First-principles data

Q: What does r2SCAN+rVV10 give for a free-standing (011) film of 8 cation layers cut from monoclinic (P21/c) Hf0.5Zr0.5O2 (Hf and Zr in alternate planes, with 5 H2O taken up on each face per 38 Å² cell) (remark: not checked against measurements)?
A: The surface stress along the 5.11 Å cell edge (tensile positive) is -1.06 N/m, the tension-positive surface stress at right angles to the cell's 5.11 Å side is -0.05 N/m and the absolute value of the shear surface stress τ_xy with x parallel to the 5.11 Å lattice vector is 0.43 N/m.